[r²SCAN] Rb4CdP2 (R-3m), S substituting for P, 1 in 8 (remark: doubtful): ΔE_sub = -0.83 eV